DFT results

With HISS, we obtain for an As dangling bond (backed by two Ga) near the interface of Al2O3 on As-terminated GaAs(001) (0.7 Å into the GaAs from interface 1, the upper As-terminated (001) face of GaAs against Al2O3, total charge +1, reaction: As-H → bare As + H in a nearby bond) (remark: one path at one site in one model; the bonds that change differ from those named; not checked against measurements) an EFS relative to neutral passivated site + hole at GaAs VBM of 0.88 eV.